compound & space group & case & method & remark & energy of substitution [eV] \\
\hline
Rh2CuSi & Fm-3m & Ru substituting for Rh, 1 in 16 & MACE-MPA-0 (machine-learned potential) & - & 0.61 \\
Sn₄GaAg₃Ba₂ & P4̄m2, No. 115 & Ag-site In (4-fold site), substituted fraction x = 1/12 & SG4 & doubtful: it includes the strain energy of another functional's geometry & -0.18 \\
InCu₄Sb & F4̄3m, No. 216 & Sb-site Cd, substituted fraction x = 1/4 & HSE06 & doubtful: it includes the strain energy of another functional's geometry & -0.86 \\
rock-salt scandium monoselenide & - & Se-site C, substituted fraction x = 1/16 & HSE06 & - & 0.88 \\
ScSb₃S₆ & P2₁/m, No. 11 & Sc-site In, substituted fraction x = 1/4 & PET-OMat-S+D3(BJ) (machine-learned potential) & - & 3.99 \\
Y₃La₅S₈ & R3̄m, No. 166 & La-site Ba (site 1 of 3), substituted fraction x = 1/10 & r2SCAN+D3(BJ)-ATM & - & 0.75 \\
Rh₃W & P6₃/mmc, No. 194 & W-site Hf, substituted fraction x = 1/6 & PET-MAD-S 1.6 (machine-learned potential) & - & -2.24 \\
Mo3Te4 & R-3 & Au substituting for Mo, 1 in 12 & vdW-DF3-opt2 & doubtful: it includes the strain energy of another functional's geometry & 1.12 \\
In₃Te₄ & R3̄m, No. 166 & In-site Pb (site 1 of 2), substituted fraction x = 1/12 & r2SCAN & doubtful: it includes the strain energy of another functional's geometry & 0.12 \\
Cd₅PbSe₆ & R3, No. 146 & Se-site S (site 2 of 4), substituted fraction x = 1/24 & MS-B86bl & doubtful: it includes the strain energy of another functional's geometry & 0.15 \\
Sn₄Pt₃La₂Mg & C222, No. 21 & Sn-site Bi (site 3 of 3), substituted fraction x = 1/12 & r2SCAN & - & 0.22 \\
HgCuAgGeSe₄ & I4̄, No. 82 & Hg-site Ga, substituted fraction x = 1/4 & LDA & doubtful: it includes the strain energy of another functional's geometry & -0.34 \\
Ti5ZnAl2 & C2/m & Cd substituting for Al, 1 in 8 & PET-OMat-S (machine-learned potential) & - & 1.03 \\
AlGa₂As₂Sb & P3m1, No. 156 & As-site Te (site 1 of 4), substituted fraction x = 1/12 & LDA & doubtful: it includes the strain energy of another functional's geometry & 0.57 \\
fluorite-type Sn₂Pt & - & Pt-site Cd, substituted fraction x = 1/8 & rev-vdW-DF2 & doubtful: it includes the strain energy of another functional's geometry & 1.70 \\
fergusonite yttrium niobate & C2/c, No. 15 & Nb-site Ru, substituted fraction x = 1/4 & r2SCAN & - & 7.84 \\
Fe₂U₃Si₇ & P2/m, No. 10 & U-site Zr (next to 2 Fe and 12 Si), substituted fraction x = 1/6 & PET-OMat-S (machine-learned potential) & - & 0.04 \\
CuCa₄ & Pm3̄m, No. 221 & Cu-site Li, substituted fraction x = 1/8 & r2SCAN & - & 0.82 \\
Zn₅CdS₃Se₃ & Cm, No. 8 & Zn-site Li (site 3 of 5), substituted fraction x = 1/15 & HSE06 & doubtful: it includes the strain energy of another functional's geometry & 0.94 \\
FrMnCl3 & P63/mmc & Al substituting for Mn, 1 in 6 & BEEF-vdW & doubtful: it includes the strain energy of another functional's geometry & 0.10 \\
GaPtMg₂O₆ & R3, No. 146 & Ga-site Ge, substituted fraction x = 1/4 & r2SCAN+D3(BJ) & - & -0.60 \\
Ga₂ZnTi₅ & C2/m, No. 12 & Zn-site Au, substituted fraction x = 1/4 & PBEsol & - & -0.61 \\
Ta2NbIn2S6 & C2 & Cl substituting for S, 1 in 18 & r2SCAN & doubtful: it includes the strain energy of another functional's geometry & -0.04 \\
BiLa₃Se₂ & P3̄m1, No. 164 & Se-site I, substituted fraction x = 1/8 & rVV10 & doubtful: it includes the strain energy of another functional's geometry & 1.45 \\